crystal  symmetry  case  theory  remark  result
amorphous mixed oxide of indium, gallium and zinc in the atomic proportions 1:4:1  -  H atom (of a hydroxyl; nearest O at 0.969 and 2.34 Å; its O has Ga at 1.92 Å (which has 5 O), Ga at 2.02 Å (4 O)) at interstitial H (charge -1; as a hydroxyl; nearest metals Ga at 2.4 Å, Ga at 2.5 Å, Ga at 2.9 Å, In at 3.1 Å and Ga at 3.3 Å)  HSE06 on r²SCAN geometries  such values missed their lab check, which had only other elements; a learned potential made the glass; metals trap two of the electrons, and in HSE06 such forms are almost never as stable as charge +1  quadrupole coupling C_Q of ²H 0.293 MHz; field-gradient asymmetry η 0.05
quartz (SiO2)  P3_221, #154  nitrogen-aluminum pair (N_O–Al_Si), charge 0, spin 1, about C1 symmetry, nucleus: O with 1 Si at 1.58 Å and 1 Al at 1.70 Å, 2.78 Å from the atom with the most spin  HSE06  -  isotropic ¹⁷O hyperfine coupling a -3.54 MHz; axial ¹⁷O hyperfine coupling b (A∥ = a + 2b) -1.90 MHz; quadrupole coupling eQVzz/h of ¹⁷O -3.45 MHz; field-gradient asymmetry η 0.24; net spin on the atom (in its Voronoi cell) 0.020 electrons; net s spin on the atom (in its PAW sphere) 0.001 electrons
porous organosilicate glass (SiCOH) with two methyl groups to three Si (modelled as Si27C18O45H54)  -  reaction Si-O + H2 → Si-H + H-O of one molecule with one Si-O bond, at one 1.63 Å bond picked as typical, with the attacked Si bonded to 3 O and 1 C, and the leaving O to 2 Si at an angle of 133° to the bond  transition-state theory on r²SCAN+rVV10  not checked against measurements; the glass is a bond-switching model; may be several orders of magnitude too high; no tunnelling or back reaction  log10 of the rate constant in s⁻¹ (once the molecule is beside the bond, 25 °C) -36.5; log10 of the rate per bond in s⁻¹ (in equilibrium with the gas at 1 bar, 25 °C) -39.7
gas-phase dissociative ionization e⁻ + PMe2(NHMe) → PMe(NHMe) + CH3⁺ + 2 e⁻  -  -  r²SCAN-D4//ωB97X-D3(BJ)  not checked against measurements  thermochemical threshold energy at 0 K 12.79 eV